Calculated properties

- SrGd2O4 in Pnma, (001) surface: r2SCAN surface energy 0.90 J/m2
- TaPt in P4/mmm, no. 123: r2SCAN incompressibility 267 GPa
- Ba3Sn2 in R-3, no. 148: HSE06 calculated band gap 0.00 eV
- ZrRhCu2 in I4/mmm, no. 139: r2SCAN+rVV10 average volume per atom 14.3 Å^3/atom
- BaPtSn in Pnma, no. 62: r2SCAN density 9.46 g/cc, formation energy with respect to competing phases 101 meV atom⁻¹, energy of cohesion 4.52 eV/atom, DOS at the Fermi level 0.31 per eV per atom
- LiPuBi in P63/mmc: r2SCAN formation energy from the elements -0.70 eV/atom
- Hg2TeSe in R3m: r2SCAN+rVV10 incompressibility 47 GPa
- BaLa8CoSi6O26 in P3, no. 143: r2SCAN formation energy from the elements -3.41 eV/atom
- Ta8W in I4/mmm, no. 139: r2SCAN+rVV10 surface energy of the most stable facet and termination 2.89 J/m2, work function ϕ of the energetically favoured termination of the easiest-to-form crystal face 4.99 eV
- La2Mg2GeO7 in P-421m: r2SCAN+U, at the ground state's structure estimated depth of the Ce³⁺ 5d level below the conduction band edge 0.07 eV
- orthorhombic BiSbSe3 in Pnma: r2SCAN high-frequency dielectric constant ε∞ (r2SCAN) 15.14
- Sr7HoAl16Si16O64 in P-3: r2SCAN average volume per atom 13.5 Å^3/atom